First-principles data

Ga3B17N18 in Amm2 | r²SCAN with independent particles and HSE06's gap, at 589 nm | Δn at 589 nm (for hν < direct Eg): 0.303 | index of refraction at λ = 589 nm (if hν is below the direct bandgap): 1.72
SnWO4 in P2/c | r²SCAN+U with independent particles and r²SCAN+U's gap, at 589 nm | Δn at 589 nm (for hν < direct Eg): 0.326 | index of refraction at λ = 589 nm (if hν is below the direct bandgap): 2.46
Zn4Sn2SeS3Cl8 in Pm | r²SCAN+rVV10 with independent particles and HSE06's gap, at 589 nm | Δn at 589 nm (for hν < direct Eg): 0.140 | index of refraction at λ = 589 nm (if hν is below the direct bandgap): 2.20
Tl4CdNb2O8 in C2/m | r²SCAN with independent particles and HSE06's gap, at 589 nm | Δn at 589 nm (for hν < direct Eg): 0.032 | index of refraction at λ = 589 nm (if hν is below the direct bandgap): 2.19